Simulation summary

alpha-quartz SiO2 (space group P3221), Mg on Si's site next to interstitial Na, charge 0, spin 1/2, about C1 symmetry, nucleus: Na with 6 O at 2.19 to 2.46 Å, part of the defect, 2.46 Å from the atom with the most spin
functional: HSE06
remark: the isotropic part lacks core polarization
isotropic hyperfine constant A_iso of ²³Na: -2.67 MHz
axial component (A∥ − A_iso)/2 of the sodium-23 hyperfine tensor: 0.62 MHz